Calculated properties

monoclinic CuPdF5 (space group C2/c, monoclinic) by r²SCAN+rVV10 => site-resolved magnetic moment (Cu) 0.88 Bohr magnetons, site-resolved magnetic moment (Pd) 0.48 Bohr magnetons
Mn3Cr(PO4)6 (space group R3) by DFT (r2SCAN) => site-resolved magnetic moment (Cr) 0.31 Bohr magnetons
rhombohedral PaOI2 (space group R3m, rhombohedral) by r²SCAN+rVV10 => site-resolved magnetic moment (Pa) 0.64 Bohr magnetons
rhombohedral NiFe5O8 (space group R-3m, rhombohedral) by DFT (r2SCAN) => site-resolved magnetic moment (Ni) 1.57 Bohr magnetons
rhombohedral Ba2AgAl (space group R3m, rhombohedral) by r²SCAN+rVV10 => site-resolved magnetic moment (Al) -0.06 Bohr magnetons
rhombohedral manganese diselenide (MnSe2) (space group R-3m, rhombohedral) by r²SCAN+rVV10 => site-resolved magnetic moment (Mn) 3.27 Bohr magnetons, site-resolved magnetic moment (Se) -0.16 Bohr magnetons; vs experiment: MnSe2 (pyrite, Pa-3): ordered moment 5 μB (for Mn)
triclinic KHg2NpBr8 (space group P-1, triclinic) by r²SCAN+rVV10 => site-resolved magnetic moment (Np) 3.75 Bohr magnetons
Heusler Pd2MnGe by DFT (r2SCAN) => site-resolved magnetic moment (Pd) 0.09 Bohr magnetons, site-resolved magnetic moment (Mn) 4.11 Bohr magnetons, site-resolved magnetic moment (Ge) -0.05 Bohr magnetons
rhombohedral Cu2NiMn3O8 (space group R-3m, rhombohedral) by DFT (r2SCAN) => site-resolved magnetic moment (Cu) -0.15 Bohr magnetons, site-resolved magnetic moment (Ni) -1.57 Bohr magnetons, site-resolved magnetic moment (Mn) 2.68 Bohr magnetons
quadruple perovskite SrCu3Fe4O12 (space group Im-3) by DFT (r2SCAN) => site-resolved magnetic moment (Cu) -0.50 Bohr magnetons, site-resolved magnetic moment (Fe) 3.16 Bohr magnetons, site-resolved magnetic moment (O) 0.07 Bohr magnetons
monoclinic Ag2NiRhO4 (space group P2/m, monoclinic) by DFT (r2SCAN) => site-resolved magnetic moment (Ni) 1.21 Bohr magnetons, site-resolved magnetic moment (Rh) -0.17 Bohr magnetons
BaCa3Pd (space group I4mm) by r²SCAN+rVV10 => site-resolved magnetic moment (Ba) 0.03 Bohr magnetons
Sr3CaFe4O12 (space group Amm2) by DFT (r2SCAN) => site-resolved magnetic moment (Fe) 3.11 Bohr magnetons
rhombohedral NaV3Br8 (space group R-3m, rhombohedral) by r²SCAN+U+rVV10 => site-resolved magnetic moment (V) 2.39 Bohr magnetons
orthorhombic TiTaO4 (space group Cmmm, orthorhombic) by DFT (r2SCAN) => site-resolved magnetic moment (Ti) 0.49 Bohr magnetons, site-resolved magnetic moment (Ta) 0.10 Bohr magnetons
tetragonal GdMo2Al4 (space group I4/mmm, tetragonal) by DFT (r2SCAN) => site-resolved magnetic moment (Gd) 7.14 Bohr magnetons, site-resolved magnetic moment (Mo) -0.16 Bohr magnetons